Simulation summary

compound & space group & case & method & remark & result \\
\hline
GeTe & Pnma, #62 & temperature: 900, bands: hse06 & Boltzmann transport at a constant relaxation time (r2SCAN's bands fitted to HSE06's, with spin-orbit coupling) & - & undoped Seebeck coefficient at 900 K -105 μV/K \\
AgHg$_{2}$AlTe$_{4}$ & I-4, #82 & - & r2SCAN+rVV10 & - & ρ 6.70 g/cm3; energy relative to competing phases 5 meV atom⁻¹; cohesive energy 2.56 eV atom⁻¹ \\
RaB$_{6}$ & Pm-3m, #221 & - & r2SCAN meta-GGA & - & bulk elastic modulus 146 GPa \\
ZrCu$_{7}$Al$_{5}$ & Imm2, #44 & - & r2SCAN meta-GGA & - & ρ 6.33 g/cm3; energy relative to competing phases 9 meV atom⁻¹; cohesive energy 4.24 eV atom⁻¹; electronic density of states at the Fermi level N(E$_{F}$) 0.26 per eV per atom \\
Cu2MgSnSe4 & I-4 & - & r2SCANh & - & computed energy gap 0.94 eV \\
CuIn$_{3}$Sb$_{2}$Te$_{2}$ & P-4m2, #115 & - & r2SCAN+rVV10 & - & BTE-calculated LTC along the a axis at 300 K using r2SCAN 7.55 W/m·K; κ$_{L}$ along b at 300 K (r2SCAN, phonon BTE) 7.55 W/m·K; κ$_{L}$,c(300 K) from DFT (r2SCAN) + phonon BTE 5.83 W/m·K; thermal-conductivity-weighted median phonon mean free path at 300 K from r2SCAN BTE calculations 114.6 nm; directionally averaged lattice thermal conductivity κ$_{l}$ at 300 K for a monoisotopic composition (Peierls–Boltzmann equation, r2SCAN) 7.03 W/m·K; fractional four-phonon contribution to the inverse lifetime of heat-carrying phonons at 300 K from Boltzmann transport theory at the r2SCAN level 19.8 % \\
YVNi$_{2}$Sn$_{2}$ (11-20) surface & R3m, #160 & nonmagnetic calculation & r2SCAN meta-GGA & - & electron work function 4.07 eV \\
Ca$_{2}$PBr (0001) surface & R-3m, #166 & - & r2SCAN+rVV10 & - & valence band maximum below the vacuum level 4.77 eV \\
CuFeO3 & R-3 & gap: HSE06, wavelength: 589, thickness: 200 & r2SCAN+U with independent particles and HSE06's gap, where absorption reaches 1 per μm & by direct transitions alone, 0.09 eV above the indirect gap & photon energy at which the absorption coefficient reaches 1 μm⁻¹ 1.82 eV \\
Ag$_{8}$Al & P-31m, #162 & - & r2SCAN meta-GGA & - & V/N 17.0 Å³ per atom \\
Zn$_{3}$Sb$_{2}$O$_{8}$ & P2$_{1}$/c, #14 & - & HSE06 hybrid DFT & - & computed min. direct gap 3.19 eV \\
Zr4CuAl & I422 & (112) surface & r2SCAN meta-GGA & - & γ$_{surf}$ 1.80 J m-2 \\
GaMo$_{4}$Se$_{4}$S$_{4}$ (511) surface & F-43m, #216 & - & r2SCAN meta-GGA & - & γ$_{surf}$ 0.58 J m-2 \\
PbCuAsO$_{4}$ & P-1, #2 & temperature: 600, bands: hse06, doping: 19 & Boltzmann transport at a constant relaxation time (r2SCAN's bands fitted to HSE06's, with spin-orbit coupling) & - & Seebeck coefficient at 600 K and a hole concentration of 10¹⁹ cm⁻³ in the constant relaxation time approximation 551 μV/K; hole conductivity effective mass at 600 K and a carrier concentration of 10¹⁹ cm⁻³ 6.93 m_0; Fermi surface complexity factor at a hole concentration of 10¹⁹ cm⁻³ and 600 K 0.4; power factor S²σ at optimal hole doping at 600 K for a relaxation time of 10 fs 8.7 μW/(cm K²); maximum p-type power factor along the best axis at 600 K (τ = 10 fs) 16.6 μW/(cm K²); p-type PF_best/PF_worst at 600 K and the optimal doping for the best axis 6.1 \\
Ti$_{4}$CN & Imma, #74 & - & r2SCAN meta-GGA & the magnetic order is undecided & magnetic moment per atom 0.08 μ_B/atom \\
La$_{2}$PtSi$_{2}$ (20-1) surface & C2/m, #12 & - & r2SCAN meta-GGA & - & electron work function 2.76 eV \\